Computed values

Q: What does r²SCAN+rVV10 give for BeCd3S4 (space group I-42m)?
A: The calculated band-gap energy is 2.13 eV.

Q: What does HSE12 give for Hf2GaC (space group R-3m, rhombohedral)?
A: The calculated band-gap energy is 0.00 eV.

Task: estimate the HSE06 result for Ba2NiZn (space group R3m, rhombohedral).
Answer: calculated band-gap energy 0.00 eV

Q: What does r2SCAN give for the Hf4NbN4(001) surface (space group I4/m, tetragonal) (9.1 Å film)?
A: The calculated band-gap energy is 0.00 eV.

Q: What does r²SCAN+rVV10 give for Hf2Ti2NiPd (space group Pmn21, orthorhombic)?
A: The calculated band-gap energy is 0.00 eV.

Q: What does HSE06 give for the (110) surface of Zr5Zn (space group P4/mmm) (8.9 Å film)?
A: The calculated band-gap energy is 0.00 eV.

Q: What does LDA give for Ca3STe2 (space group P-3m1, trigonal)?
A: The calculated band-gap energy is 1.33 eV.

Task: estimate the HSE12s result for the SrZrPI(11-20) surface (space group R3m, rhombohedral) (8.1 Å film).
Answer: calculated band-gap energy 0.21 eV